crystal  symmetry  theory  remark  energy of mixing from Pt4Zn3Al and Pt4Cd3Al in the I4/mmm structure [meV/atom]
AlCdZn2Pt4  Amm2, no. 38  r2SCAN+SOC  doubtful: it includes the strain energy of another functional's geometry  41.33